Simulation summary

Si0.5Ge0.5(100)-(2×1):Cl with one Cl per dimer atom, surface Si atom (bonded to Si and 2 Ge, and to C of the adsorbate; 2.0 Å below the adsorbate-free surface's top heavy atom) beside reacted AlMe3 (split into C2H6AlCl (with Cl from the slab, on Cl) and CH3 (on Si)), coverage 0.82 per nm² by r²SCAN+rVV10 (remark: one random arrangement of the alloy; other products may be lower) → d_Si-Si 2.36 angstrom, minimum bond distance r_min(Si–Ge) 2.40 angstrom, largest bond length d(Si–Ge) 2.46 angstrom, silicon–carbon bond distance to the adsorbate 1.86 angstrom